Computed values

HSE06@PBE run on BiSb3SeTe5, neutral Te vacancy defect (site 2 of 5) in a sheet, cell size N_atoms = 20 (remark: doubtful) finished: CBM depth below vacuum = 4.16 eV
rVV10 run on CrI3 (space group R-3), 2D sheet, 1 ML finished: CBM depth below vacuum = 4.60 eV